Calculated properties

crystal & case & theory & remark & initial-state O 1s binding-energy shift (relative to its element's mean in the defect-free film) [eV] & initial-state O 1s binding-energy shift (relative to the same atom without the defect) [eV] \\
\hline
non-crystalline InGaZnO$_4$ & O atom (bonded to 1 In, 1 Ga and 1 Zn; to 1 In, 1 Ga and 2 Zn without the defect; 2.77 Å from the defect) at interstitial H (charge +1; as a hydroxyl; nearest metals Zn at 2.3 Å, Zn at 2.6 Å, Zn at 2.6 Å, Zn at 2.7 Å and Ga at 2.8 Å) & r2SCAN & not checked against measurements; a learned potential made the glass; without the cell's charged background, about 0.2 eV higher per unit of positive charge; with the core hole its sign may differ & -0.04 & -0.94 \\